First-principles data

| formula | case | method | remark | result |
|---|---|---|---|---|
| amorphous SiO2 with 4.1 OH/nm² | reaction O-H* + MoO2Cl2 → O-MoO2Cl* + HCl at a full inhibitor layer of trimethoxy(propyl)silane (bound by Si(nPr)(OMe)3 + H* → SiC5H13O2* + CH4O; 2.8 per nm²), 1.45 nm² cell, gas at 10 Pa | transition-state theory on HSE06-D3(BJ)//r2SCAN+rVV10 | not checked against measurements; one patch of a glass that a learned potential made; the slab has a lower form; with estimated vibrations | log10 of the net rate per site in s⁻¹ at 250 °C, for this reaction in the absence of competing ones -10.8; log10 of the net rate per site in s⁻¹ at 400 °C, for this reaction in the absence of competing ones -8.7; log10 of the net rate per site in s⁻¹ at 550 °C, for this reaction in the absence of competing ones -7.3 |
| bare TiN(100) surface | reaction Ru(dmbd)(CO)3 → Ru(CO)3* + dmbd* (Ru(dmbd)(CO)3 = tricarbonyl(2,3-dimethylbutadiene)ruthenium) at a full inhibitor layer of butanethiol (bound by BuSH → C4H9S* + ½ H2; 5.6 per nm²), less one molecule per cell,, 1.78 nm² cell, gas at 10 Pa | transition-state theory on optB88-vdW//r2SCAN+rVV10 | not checked against measurements; from a constrained structure, not a true saddle; its electronic state is in doubt; the final products' energy is unknown; the inhibitors move aside, over an unknown barrier; the reference layer relaxed to a lower form; with estimated vibrations | log10 of the net rate per site in s⁻¹ at 150 °C, for this reaction in the absence of competing ones -54.0; log10 of the net rate per site in s⁻¹ at 250 °C, for this reaction in the absence of competing ones -44.4; log10 of the net rate per site in s⁻¹ at 350 °C, for this reaction in the absence of competing ones -37.8 |
| bare W(110) | reaction Hf(NMe2)4 → Hf(NMe2)3* + NMe2* (Hf(NMe2)4 = tetrakis(dimethylamido)hafnium) at a full inhibitor layer of ethanol (bound by EtOH → C2H5O* + ½ H2; 6.7 per nm²), 1.48 nm² cell, gas at 10 Pa | transition-state theory on optB88-vdW//r2SCAN+rVV10 | not checked against measurements; a higher saddle may lie on the way; a product has no bond to the surface, and might desorb; the inhibitors move aside, over an unknown barrier; the product can fall back, so it assumes a further step that takes 1 s; with estimated vibrations | log10 of the net rate per site in s⁻¹ at 150 °C, for this reaction in the absence of competing ones -44.6; log10 of the net rate per site in s⁻¹ at 250 °C, for this reaction in the absence of competing ones -38.1; log10 of the net rate per site in s⁻¹ at 350 °C, for this reaction in the absence of competing ones -35.1 |
| Mo (110), bare | reaction iPrOH → C3H7O* + H* (by C-H scission; iPrOH = isopropanol), 1.12 nm² cell, gas at 10 Pa | transition-state theory on rev-vdW-DF2//r2SCAN+rVV10 | this method missed its lab check on sticking probabilities; assumes that the H is carried off; with estimated vibrations | log10 of the net rate per site in s⁻¹ at 150 °C, for this reaction in the absence of competing ones 4.5; log10 of the net rate per site in s⁻¹ at 250 °C, for this reaction in the absence of competing ones 4.2; log10 of the net rate per site in s⁻¹ at 350 °C, for this reaction in the absence of competing ones 3.8; log10 of the net rate per site in s⁻¹ at 450 °C, for this reaction in the absence of competing ones 3.4 |
| amorphous Si3N4 film surface with NH2 and NH site densities of 4.3 and 4.3 nm⁻², respectively | reaction N-H* + MoCl5 → N-MoCl4* + HCl at a full inhibitor layer of butylamine (bound by BuNH2 → C4H11N*; 1.7 per nm²), 1.16 nm² cell, gas at 10 Pa | transition-state theory on optB88-vdW//r2SCAN+rVV10 | not checked against measurements; an unconfirmed saddle; its edge-sharing tetrahedra may be unusually reactive; one patch of a glass that a learned potential made; the separated products may be too high; the slab has a lower form; with estimated vibrations | log10 of the net rate per site in s⁻¹ at 250 °C, for this reaction in the absence of competing ones 4.1; log10 of the net rate per site in s⁻¹ at 400 °C, for this reaction in the absence of competing ones 4.1; log10 of the net rate per site in s⁻¹ at 550 °C, for this reaction in the absence of competing ones 4.0 |
| amorphous Al2O3 with 7.2 OH/nm² | reaction [C4H9O3P]H* + Mo(NtBu)2(NMe2)2 → [C4H9O3P]Mo(NtBu)2(NMe2)* + HNMe2 (Mo(NtBu)2(NMe2)2 = bis(tert-butylimido)bis(dimethylamido)molybdenum) at a full inhibitor layer of butylphosphonic acid (bound by BuPO3H2 + OH* → PC4H10O3* + H2O; 5.4 per nm²), 1.11 nm² cell, gas at 10 Pa | transition-state theory on HSE06-D3(BJ)//r2SCAN+rVV10 | not checked against measurements; a chelated product may be lower; crowded by its periodic images; one patch of a glass that a learned potential made; the reference layer relaxed to a lower form; the slab has a lower form; with estimated vibrations | log10 of the net rate per site in s⁻¹ at 150 °C, for this reaction in the absence of competing ones -10.1; log10 of the net rate per site in s⁻¹ at 250 °C, for this reaction in the absence of competing ones -8.8; log10 of the net rate per site in s⁻¹ at 350 °C, for this reaction in the absence of competing ones -7.9 |
| bare Cu(111) | reaction Ru(EtCp)(dmpd) → Ru(dmpd)* + EtCp* (Ru(EtCp)(dmpd) = (2,4-dimethylpentadienyl)(ethylcyclopentadienyl)ruthenium), 0.88 nm² cell, gas at 10 Pa | transition-state theory on optB88-vdW//r2SCAN+rVV10 | r2SCAN+rVV10 missed its lab check on sticking probabilities; crowded by its periodic images; the product can fall back, so it assumes a further step that takes 1 s; the saddle covers only part of the step; with estimated vibrations | log10 of the net rate per site in s⁻¹ at 150 °C, for this reaction in the absence of competing ones -7.8; log10 of the net rate per site in s⁻¹ at 250 °C, for this reaction in the absence of competing ones -8.9; log10 of the net rate per site in s⁻¹ at 350 °C, for this reaction in the absence of competing ones -9.7; log10 of the net rate per site in s⁻¹ at 450 °C, for this reaction in the absence of competing ones -10.4 |
| hydroxylated monoclinic ZrO2(-111), with 4.5 bridging OH per nm² | reaction [C6H5N]H* + Hf(NMe2)4 → [C6H5N]Hf(NMe2)3* + HNMe2 (Hf(NMe2)4 = tetrakis(dimethylamido)hafnium) at a full inhibitor layer of aniline (bound by aniline + OH* → C6H6N* + H2O; 2.3 per nm²), less one molecule per cell,, 1.33 nm² cell, gas at 10 Pa | transition-state theory on ωB97M-V//r2SCAN+rVV10 | not checked against measurements; from a constrained structure, not a true saddle; the top may be a constrained point on the way into the layer; with estimated vibrations | log10 of the net rate per site in s⁻¹ at 150 °C, for this reaction in the absence of competing ones 3.7; log10 of the net rate per site in s⁻¹ at 250 °C, for this reaction in the absence of competing ones 1.7; log10 of the net rate per site in s⁻¹ at 350 °C, for this reaction in the absence of competing ones 0.2 |
| Ru (0001), bare | reaction Hf(MeCp)2Me(OMe) → Hf(MeCp)2(OMe)* + Me* (Hf(MeCp)2Me(OMe) = methoxo(methyl)bis(methylcyclopentadienyl)hafnium) at a full inhibitor layer of acetylacetone (enol) (bound by Hacac → C5H7O2* + ½ H2; 2.5 per nm²), 1.57 nm² cell, gas at 10 Pa | transition-state theory on r2SCAN+rVV10 | not checked against measurements; from a constrained structure, not a true saddle; the product can fall back, so it assumes a further step that takes 1 s; with estimated vibrations | log10 of the net rate per site in s⁻¹ at 150 °C, for this reaction in the absence of competing ones -8.9; log10 of the net rate per site in s⁻¹ at 250 °C, for this reaction in the absence of competing ones -10.6; log10 of the net rate per site in s⁻¹ at 350 °C, for this reaction in the absence of competing ones -11.7 |
| Co (0001), bare | reaction C6H6N* + H2 → aniline + H* at a full inhibitor layer of aniline (bound by aniline → C6H6N* + ½ H2; 2.0 per nm²), 1.47 nm² cell, gas at 10 Pa | transition-state theory on optB88-vdW//r2SCAN+rVV10 | r2SCAN+rVV10 missed its lab check on layers' densities and losses; the loss may only thin the layer | log10 of the net rate per site in s⁻¹ at 150 °C, for this reaction in the absence of competing ones -2.4; log10 of the net rate per site in s⁻¹ at 250 °C, for this reaction in the absence of competing ones -1.5; log10 of the net rate per site in s⁻¹ at 350 °C, for this reaction in the absence of competing ones -0.8; log10 of the net rate per site in s⁻¹ at 450 °C, for this reaction in the absence of competing ones -0.4 |
| amorphous HfO2 with 6.7 OH/nm² | reaction O-H* + IMe → O* and (IMe·H)* (IMe = 1,3-dimethylimidazol-2-ylidene), 1.19 nm² cell, gas at 10 Pa | transition-state theory on r2SCAN+rVV10 | this method missed its lab check on sticking probabilities; no saddle was found; one patch of a glass that a learned potential made; the product can fall back, so it assumes a further step that takes 1 s | log10 of the net rate per site in s⁻¹ at 150 °C, for this reaction in the absence of competing ones -2.2; log10 of the net rate per site in s⁻¹ at 250 °C, for this reaction in the absence of competing ones -1.8; log10 of the net rate per site in s⁻¹ at 350 °C, for this reaction in the absence of competing ones -2.3; log10 of the net rate per site in s⁻¹ at 450 °C, for this reaction in the absence of competing ones -3.7 |
| amorphous TiO2 with 4.1 OH/nm² | reaction [C6H6N]* + TiCl4 → Cl* + [C6H6N]TiCl3 at a full inhibitor layer of aniline (bound by aniline + OH* → C6H6N* + H2O; 2.7 per nm²), less one molecule per cell,, 1.46 nm² cell, gas at 10 Pa | transition-state theory on rev-vdW-DF2//r2SCAN+rVV10 | not checked against measurements; from a constrained structure, not a true saddle; in the adsorbed product the ligand only bridges to the surface; one patch of a glass that a learned potential made; the products lie above the transition state; with estimated vibrations | log10 of the net rate per site in s⁻¹ at 150 °C, for this reaction in the absence of competing ones -1.1; log10 of the net rate per site in s⁻¹ at 250 °C, for this reaction in the absence of competing ones 2.1; log10 of the net rate per site in s⁻¹ at 350 °C, for this reaction in the absence of competing ones 3.7 |
| disordered RuO2 layer on Ru(0001), with 3.8 OH per nm² (a model of ruthenium's native oxide) | reaction O-[C3H9Si]* + Hf(NMe2)4 → O-Hf(NMe2)3* + [C3H9Si]NMe2 (Hf(NMe2)4 = tetrakis(dimethylamido)hafnium) at a full inhibitor layer of (dimethylamino)trimethylsilane (bound by SiMe3(NMe2) + H* → SiC3H9* + C2H7N; 2.5 per nm²), 1.57 nm² cell, gas at 10 Pa | transition-state theory on r2SCAN+rVV10 | not checked against measurements; a structure isn't fully relaxed; an upper limit; from a constrained structure, not a true saddle; one patch of a glass that a learned potential made; the final products' energy is unknown; the true top may be higher; with estimated vibrations | log10 of the net rate per site in s⁻¹ at 150 °C, for this reaction in the absence of competing ones -24.9; log10 of the net rate per site in s⁻¹ at 250 °C, for this reaction in the absence of competing ones -21.1; log10 of the net rate per site in s⁻¹ at 350 °C, for this reaction in the absence of competing ones -18.6 |
| wurtzite CoO(0001) with 5.7 bridging OH per nm² (a model of cobalt's native oxide) | reaction H2 → H* + H*, 1.40 nm² cell, gas at 10 Pa | transition-state theory on rev-vdW-DF2//r2SCAN+rVV10 | r2SCAN+rVV10 missed its lab check on barriers; the product can fall back, so it assumes a further step that takes 1 s; this method nearly closes the oxide's gap; with estimated vibrations | log10 of the net rate per site in s⁻¹ at 150 °C, for this reaction in the absence of competing ones -8.4; log10 of the net rate per site in s⁻¹ at 250 °C, for this reaction in the absence of competing ones -8.7; log10 of the net rate per site in s⁻¹ at 350 °C, for this reaction in the absence of competing ones -9.0; log10 of the net rate per site in s⁻¹ at 450 °C, for this reaction in the absence of competing ones -9.1 |
| amorphous Ta2O5 with 4.7 OH/nm² | reaction [C2H3O2]* + MoCl5 → Cl* + [C2H3O2]MoCl4* at a full inhibitor layer of acetic acid (bound by AcOH + OH* → C2H3O2* + H2O; 3.9 per nm²), 1.27 nm² cell, gas at 10 Pa | transition-state theory on rev-vdW-DF2//r2SCAN+rVV10 | not checked against measurements; from a constrained structure, not a true saddle; in the adsorbed product the ligand only bridges to the surface; one patch of a glass that a learned potential made; other bonds change too; the product can fall back, so it assumes a further step that takes 1 s; the slab has a lower form; with estimated vibrations | log10 of the net rate per site in s⁻¹ at 250 °C, for this reaction in the absence of competing ones -1.4; log10 of the net rate per site in s⁻¹ at 400 °C, for this reaction in the absence of competing ones -4.0; log10 of the net rate per site in s⁻¹ at 550 °C, for this reaction in the absence of competing ones -5.7 |